PdGeTe4 [P2/m] / optPBE-vdW / formation energy per atom -0.1 eV atom⁻¹
Ta2PdAu3 [P4mm] / DFT-r2SCAN / formation energy per atom -0.1 eV atom⁻¹
erbium oxysulfide [P$\bar{3}$m1] / DFT-PBEsol / formation energy per atom -3.1 eV atom⁻¹
Cs$_{3}$CdH$_{5}$ [I4/mcm] / DFT-r2SCAN / formation energy per atom -0.3 eV atom⁻¹
In$_{2}$Ga$_{2}$S$_{3}$Se [R3m] / SevenNet-l3i5+D3(BJ) (machine-learned potential) / formation energy per atom -0.6 eV atom⁻¹
Ru$_{2}$IrNi [Pmm2] / DFT-PBEsol / formation energy per atom 0.1 eV atom⁻¹
Pt5Au [P4/mmm] / r2SCAN+rVV10 / formation energy per atom 0.0 eV atom⁻¹
Ni$_{5}$Ag [P4/mmm] / PET-OMat-S (machine-learned potential) / formation energy per atom 0.1 eV atom⁻¹